First-principles data

[r²SCAN+rVV10] Ba2N (R-3m): average Bader volume of Ba = 42.2 Å³, average Bader volume of N = 19.7 Å³
[DFT-r2SCAN] Ca4PtGa (C2/c, no. 15): average Bader volume of Ca = 18.6 Å³, average Bader volume of Pt = 43.4 Å³, average Bader volume of Ga = 60.3 Å³
[DFT-r2SCAN] Cu6Zn5 (Immm, no. 71): average Bader volume of Cu = 13.0 Å³, average Bader volume of Zn = 12.5 Å³
[DFT-r2SCAN] KPbPO4 (Pnma, no. 62): average Bader volume of K = 18.5 Å³, average Bader volume of Pb = 21.4 Å³, average Bader volume of P = 2.8 Å³, average Bader volume of O = 15.7 Å³
[DFT-r2SCAN] Zr3Fe2Pd (P4/mmm): average Bader volume of Zr = 14.8 Å³, average Bader volume of Fe = 18.5 Å³, average Bader volume of Pd = 22.2 Å³
[r²SCAN+rVV10] Ag2AsSe5 (P1): average Bader volume of Ag = 22.0 Å³, average Bader volume of As = 24.9 Å³, average Bader volume of Se = 29.6 Å³
[DFT-r2SCAN] PtAgAu (P3m1, no. 156): average Bader volume of Pt = 17.2 Å³, average Bader volume of Ag = 15.1 Å³, average Bader volume of Au = 17.1 Å³
[DFT-r2SCAN] HfOs2 (P63/mmc, no. 194): average Bader volume of Hf = 13.0 Å³, average Bader volume of Os = 18.3 Å³
[DFT-r2SCAN] RhPt5B3 (C2/m, no. 12): average Bader volume of Rh = 15.3 Å³, average Bader volume of Pt = 17.3 Å³, average Bader volume of B = 5.5 Å³
[DFT-r2SCAN] Sc4Pd5Al (P4/mmm): average Bader volume of Sc = 10.7 Å³, average Bader volume of Pd = 24.0 Å³, average Bader volume of Al = 8.7 Å³
[r²SCAN+rVV10] tin monosulfide (P4/nmm, no. 129): average Bader volume of Sn = 25.2 Å³, average Bader volume of S = 25.9 Å³
[r²SCAN+U] LiInUCl6 (P-31c, no. 163): average Bader volume of Li = 3.8 Å³, average Bader volume of In = 32.8 Å³, average Bader volume of U = 19.1 Å³, average Bader volume of Cl = 34.7 Å³